Computed values

With B2GP-PLYP-D3(BJ)//ωB97X-D3(BJ), we obtain for the gas-phase dissociative ionization e⁻ + SbHMe2 → SbMe2⁺ + H + 2 e⁻ (remark: not checked against measurements) a thermochemical threshold energy at 0 K of 10.20 eV.